DFT results

Mg4MnO5 (R-3m), temperature: 300, grain: 20 by r2SCAN+U (remark: without scattering by spins) => phonon thermal conductivity κ$_{ph}$ in the direction where it is highest, from the Boltzmann equation with r2SCAN+U at room temperature 20.73 W/mK, average lattice thermal conductivity of the isotopically pure crystal at room temperature (BTE, r2SCAN+U) 18.43 W/mK, κ$_{L}$ along a at room temperature (BTE, r2SCAN+U) 20.73 W/mK, b-axis κ$_{L}$ at room temperature from the phonon BTE with r2SCAN+U 20.73 W/mK, c-axis lattice thermal conductivity at room temperature from the Boltzmann transport equation with r2SCAN+U 11.06 W/mK
Cs4CoTiO6 (C2/m), temperature: 300 by r2SCAN+U (remark: without scattering by spins) => phonon thermal conductivity κ$_{ph}$ in the direction where it is highest, from the Boltzmann equation with r2SCAN+U at room temperature 1.42 W/mK, average lattice thermal conductivity of the isotopically pure crystal at room temperature (BTE, r2SCAN+U) 0.90 W/mK, κ$_{L}$ along a at room temperature (BTE, r2SCAN+U) 0.62 W/mK, b-axis κ$_{L}$ at room temperature from the phonon BTE with r2SCAN+U 1.42 W/mK, c-axis lattice thermal conductivity at room temperature from the Boltzmann transport equation with r2SCAN+U 0.67 W/mK
Tb2CrTaO7 (P4122), temperature: 300 by r2SCAN+U (remark: without scattering by spins) => phonon thermal conductivity κ$_{ph}$ in the direction where it is highest, from the Boltzmann equation with r2SCAN+U at room temperature 1.42 W/mK, average lattice thermal conductivity of the isotopically pure crystal at room temperature (BTE, r2SCAN+U) 1.28 W/mK, κ$_{L}$ along a at room temperature (BTE, r2SCAN+U) 1.21 W/mK, b-axis κ$_{L}$ at room temperature from the phonon BTE with r2SCAN+U 1.21 W/mK, c-axis lattice thermal conductivity at room temperature from the Boltzmann transport equation with r2SCAN+U 1.42 W/mK
Fe$_{2}$F$_{7}$ (#74), temperature: 300 by r2SCAN+U (remark: without scattering by spins) => phonon thermal conductivity κ$_{ph}$ in the direction where it is highest, from the Boltzmann equation with r2SCAN+U at room temperature 2.66 W/mK, average lattice thermal conductivity of the isotopically pure crystal at room temperature (BTE, r2SCAN+U) 1.78 W/mK, κ$_{L}$ along a at room temperature (BTE, r2SCAN+U) 1.89 W/mK, b-axis κ$_{L}$ at room temperature from the phonon BTE with r2SCAN+U 2.66 W/mK, c-axis lattice thermal conductivity at room temperature from the Boltzmann transport equation with r2SCAN+U 0.79 W/mK
Fe$_{3}$InO$_{6}$ (#206), temperature: 300, grain: 50 by r2SCAN+U (remark: without scattering by spins) => phonon thermal conductivity κ$_{ph}$ in the direction where it is highest, from the Boltzmann equation with r2SCAN+U at room temperature 6.27 W/mK, average lattice thermal conductivity of the isotopically pure crystal at room temperature (BTE, r2SCAN+U) 6.30 W/mK, κ$_{L}$ along a at room temperature (BTE, r2SCAN+U) 6.27 W/mK, b-axis κ$_{L}$ at room temperature from the phonon BTE with r2SCAN+U 6.27 W/mK, c-axis lattice thermal conductivity at room temperature from the Boltzmann transport equation with r2SCAN+U 6.27 W/mK
Ti$_{4}$V$_{2}$O$_{11}$ (#2), temperature: 300 by r2SCAN+U (remark: without scattering by spins) => phonon thermal conductivity κ$_{ph}$ in the direction where it is highest, from the Boltzmann equation with r2SCAN+U at room temperature 4.93 W/mK, average lattice thermal conductivity of the isotopically pure crystal at room temperature (BTE, r2SCAN+U) 4.24 W/mK, κ$_{L}$ along a at room temperature (BTE, r2SCAN+U) 4.38 W/mK, b-axis κ$_{L}$ at room temperature from the phonon BTE with r2SCAN+U 4.08 W/mK, c-axis lattice thermal conductivity at room temperature from the Boltzmann transport equation with r2SCAN+U 3.88 W/mK
MgNiMnF6 (P42nm), temperature: 300 by r2SCAN+U (remark: without scattering by spins) => phonon thermal conductivity κ$_{ph}$ in the direction where it is highest, from the Boltzmann equation with r2SCAN+U at room temperature 9.51 W/mK, average lattice thermal conductivity of the isotopically pure crystal at room temperature (BTE, r2SCAN+U) 8.29 W/mK, κ$_{L}$ along a at room temperature (BTE, r2SCAN+U) 7.54 W/mK, b-axis κ$_{L}$ at room temperature from the phonon BTE with r2SCAN+U 7.54 W/mK, c-axis lattice thermal conductivity at room temperature from the Boltzmann transport equation with r2SCAN+U 9.51 W/mK
LiCuO$_{2}$ (#12), temperature: 300 by r2SCAN+U => phonon thermal conductivity κ$_{ph}$ in the direction where it is highest, from the Boltzmann equation with r2SCAN+U at room temperature 34.56 W/mK, average lattice thermal conductivity of the isotopically pure crystal at room temperature (BTE, r2SCAN+U) 16.22 W/mK, Γ$_{4ph}$/Γ$_{total}$ of heat-carrying phonons at room temperature (r2SCAN+U, BTE) 15.8 %, mean free path at which the normalized cumulative κ$_{ph}$ reaches 0.5 at room temperature in r²SCAN+U BTE calculations 16.9 nm, κ$_{L}$ along a at room temperature (BTE, r2SCAN+U) 6.22 W/mK, b-axis κ$_{L}$ at room temperature from the phonon BTE with r2SCAN+U 34.56 W/mK
MnZr$_{2}$Cl$_{6}$ (#164), temperature: 300 by r2SCAN+U+rVV10 (remark: without scattering by spins) => phonon thermal conductivity κ$_{ph}$ in the direction where it is highest, from the Boltzmann equation with r2SCAN+U at room temperature 20.78 W/mK, average lattice thermal conductivity of the isotopically pure crystal at room temperature (BTE, r2SCAN+U) 15.00 W/mK, κ$_{L}$ along a at room temperature (BTE, r2SCAN+U) 20.78 W/mK, b-axis κ$_{L}$ at room temperature from the phonon BTE with r2SCAN+U 20.78 W/mK, c-axis lattice thermal conductivity at room temperature from the Boltzmann transport equation with r2SCAN+U 0.86 W/mK
MgNiO$_{2}$ (#123), temperature: 300, grain: 20 by r2SCAN+U (remark: without scattering by spins) => phonon thermal conductivity κ$_{ph}$ in the direction where it is highest, from the Boltzmann equation with r2SCAN+U at room temperature 46.74 W/mK, average lattice thermal conductivity of the isotopically pure crystal at room temperature (BTE, r2SCAN+U) 47.97 W/mK, κ$_{L}$ along a at room temperature (BTE, r2SCAN+U) 46.74 W/mK, b-axis κ$_{L}$ at room temperature from the phonon BTE with r2SCAN+U 46.74 W/mK, c-axis lattice thermal conductivity at room temperature from the Boltzmann transport equation with r2SCAN+U 42.57 W/mK
Ca$_{2}$AgNi$_{2}$V$_{2}$O$_{8}$(AsO$_{4}$) (#14), temperature: 300 by r2SCAN+U (remark: without scattering by spins) => phonon thermal conductivity κ$_{ph}$ in the direction where it is highest, from the Boltzmann equation with r2SCAN+U at room temperature 1.68 W/mK, average lattice thermal conductivity of the isotopically pure crystal at room temperature (BTE, r2SCAN+U) 1.48 W/mK, κ$_{L}$ along a at room temperature (BTE, r2SCAN+U) 1.34 W/mK, b-axis κ$_{L}$ at room temperature from the phonon BTE with r2SCAN+U 1.43 W/mK, c-axis lattice thermal conductivity at room temperature from the Boltzmann transport equation with r2SCAN+U 1.65 W/mK
KMn$_{2}$FeO$_{6}$ (#63), temperature: 300 by r2SCAN+U (remark: without scattering by spins) => phonon thermal conductivity κ$_{ph}$ in the direction where it is highest, from the Boltzmann equation with r2SCAN+U at room temperature 14.31 W/mK, average lattice thermal conductivity of the isotopically pure crystal at room temperature (BTE, r2SCAN+U) 9.87 W/mK, κ$_{L}$ along a at room temperature (BTE, r2SCAN+U) 13.43 W/mK, b-axis κ$_{L}$ at room temperature from the phonon BTE with r2SCAN+U 14.31 W/mK, c-axis lattice thermal conductivity at room temperature from the Boltzmann transport equation with r2SCAN+U 1.76 W/mK
BaCu$_{2}$O$_{4}$ (#69), temperature: 300 by r2SCAN+U => phonon thermal conductivity κ$_{ph}$ in the direction where it is highest, from the Boltzmann equation with r2SCAN+U at room temperature 22.01 W/mK, average lattice thermal conductivity of the isotopically pure crystal at room temperature (BTE, r2SCAN+U) 9.79 W/mK, Γ$_{4ph}$/Γ$_{total}$ of heat-carrying phonons at room temperature (r2SCAN+U, BTE) 12.0 %, mean free path at which the normalized cumulative κ$_{ph}$ reaches 0.5 at room temperature in r²SCAN+U BTE calculations 11.4 nm, κ$_{L}$ along a at room temperature (BTE, r2SCAN+U) 4.13 W/mK, b-axis κ$_{L}$ at room temperature from the phonon BTE with r2SCAN+U 2.78 W/mK
delafossite AgFeO2 (R-3m), temperature: 300, grain: 50 by r2SCAN+U (remark: without scattering by spins) => phonon thermal conductivity κ$_{ph}$ in the direction where it is highest, from the Boltzmann equation with r2SCAN+U at room temperature 26.54 W/mK, average lattice thermal conductivity of the isotopically pure crystal at room temperature (BTE, r2SCAN+U) 20.43 W/mK, κ$_{L}$ along a at room temperature (BTE, r2SCAN+U) 17.09 W/mK, b-axis κ$_{L}$ at room temperature from the phonon BTE with r2SCAN+U 17.09 W/mK, c-axis lattice thermal conductivity at room temperature from the Boltzmann transport equation with r2SCAN+U 26.54 W/mK
Pb3Zn3W2O12 (Ia-3d), temperature: 300 by r2SCAN+U => phonon thermal conductivity κ$_{ph}$ in the direction where it is highest, from the Boltzmann equation with r2SCAN+U at room temperature 1.09 W/mK, average lattice thermal conductivity of the isotopically pure crystal at room temperature (BTE, r2SCAN+U) 1.10 W/mK, Γ$_{4ph}$/Γ$_{total}$ of heat-carrying phonons at room temperature (r2SCAN+U, BTE) 21.7 %, mean free path at which the normalized cumulative κ$_{ph}$ reaches 0.5 at room temperature in r²SCAN+U BTE calculations 1.2 nm, κ$_{L}$ along a at room temperature (BTE, r2SCAN+U) 1.09 W/mK, b-axis κ$_{L}$ at room temperature from the phonon BTE with r2SCAN+U 1.09 W/mK
MoBO₃ (R-3c, rhombohedral), temperature: 300 by r2SCAN+U (remark: without scattering by spins) => phonon thermal conductivity κ$_{ph}$ in the direction where it is highest, from the Boltzmann equation with r2SCAN+U at room temperature 39.20 W/mK, average lattice thermal conductivity of the isotopically pure crystal at room temperature (BTE, r2SCAN+U) 40.66 W/mK, κ$_{L}$ along a at room temperature (BTE, r2SCAN+U) 39.20 W/mK, b-axis κ$_{L}$ at room temperature from the phonon BTE with r2SCAN+U 39.20 W/mK, c-axis lattice thermal conductivity at room temperature from the Boltzmann transport equation with r2SCAN+U 34.41 W/mK